Calculated properties

wurtzite ZnS with Mg on 33.3% of the cation sites, stress-free, one quasi-random Zn32Mg16S48 cell, uniform polarization reversal through the layered hexagonal structure / LDA (remark: the same calculation in r2SCAN+rVV10 missed its lab check; real films switch at far lower fields) / intrinsic coercive field from the path's steepest slope (forward) 31.6 MV/cm / intrinsic coercive field from the path's steepest slope (backward) 31.6 MV/cm
rs-AlN with 2.08 cation% Li and 4.17 cation% Si, zero stress, one Al$_{45}$Si$_{2}$LiN$_{48}$ special quasirandom structure (SQS) / HSE06 on r²SCAN+rVV10 geometries (remark: not checked against measurements) / highest filled level relative to the wurtzite phase's (aligned at the anions) 0.10 eV / lowest empty level relative to the wurtzite phase's (aligned at the anions) 0.75 eV